{"compound": "MgS", "space_group": "P42/mnm", "method": "DD-RSH-CAM", "calculated E_g [eV]": 5.4}
{"compound": "1T-SiTe2", "system": "+2% uniaxial strain along [11-20], other dimensions held", "method": "HSE06+D3(BJ)", "calculated E_g [eV]": 0.0}
{"compound": "S3Se7TiZr4", "space_group": "P3m1", "method": "optB88-vdW", "remark": "doubtful: the gap is so narrow that the bands may be crossed or inverted", "calculated E_g [eV]": 0.1}
{"compound": "Cu2GaInO4", "space_group": "C2/m", "method": "LC-ωPBE+SOC", "calculated E_g [eV]": 7.4}
{"compound": "1T-SnSe2", "space_group": "P-3m1", "system": "+2% uniaxial strain along [0001]", "method": "rev-vdW-DF2", "remark": "doubtful: two programs disagree under rev-vdW-DF2", "calculated E_g [eV]": 0.4, "observed": "unstrained SnSe2 (CdI2 type (C6), P-3m1): band gap 1.0 eV (indirect)"}
{"compound": "PdPtTa2", "space_group": "Amm2", "system": "on the lattice of Zr2PtPd", "method": "PBEsol", "calculated E_g [eV]": 0.0}
{"compound": "In4P3Sb", "space_group": "I-42m", "method": "HISS", "calculated E_g [eV]": 1.2}
{"compound": "HgIn4Sb4Se", "space_group": "R3m", "method": "HISS", "calculated E_g [eV]": 0.4}